DFT results

CuGe2P3 (space group #9) by optB88-vdW (remark: doubtful: it includes the strain energy of another functional's geometry) -> ΔHf -0.1 eV/atom
Co3Pt4Cu5 (space group #156) by HSE06 (remark: doubtful: the cell isn't fully relaxed) -> magnetic moment per atom 0.5 μ_B/atom
URuIn5 (space group P4/mmm) by PBEsol (remark: not the ground state) -> frequency of the lowest Γ-point optical mode (negative values denote imaginary frequencies) 77.46 cm-1
CaMnF6 (space group P312) by PBEsol+U (remark: doubtful) -> effective mass of electrons 4.71 m0
W4Ta3Mo9 (space group #221), (110) in-plane biaxial strain of +2.4% by r²SCAN-L -> average DOS within approximately ±0.4 eV of the Fermi level 0.480 states/eV per atom
Ta2TiNb3C6 (space group #156) by r2SCAN -> ΔHf -0.2 eV/atom
C8H18N2O4 (space group #12), under 1.5 GPa pressure by rVV10 -> frequency of the lowest Γ-point optical mode (negative values denote imaginary frequencies) -107.1 cm-1
MgAg2SiS2TeSe (space group #9) by WC -> effective mass of electrons 0.60 m0